First-principles data

Q: What does r2SCAN on HSE06 geometries give for the V_Ge-As_Ge associate in Ge (at the measured lattice, charge -2, spin 1/2, about Cs symmetry, nucleus: Ge with 4 Ge at 2.45 to 2.46 Å, 4.31 Å from the atom with the most spin, mean of 2 alike) (remark: probably depends on the cell's size; sensitive to the k-mesh; the isotropic part lacks core polarization)?
A: The isotropic ⁷³Ge hyperfine coupling a is -4.56 MHz and the axial ⁷³Ge hyperfine coupling b (A∥ = a + 2b) is -1.04 MHz.